In4As2NP [Cm], at 2 GPa | DFT (r2SCAN) | distance from indium to the furthest atom in its first coordination sphere: 2.548 Å | volume strain εV: -2.694 %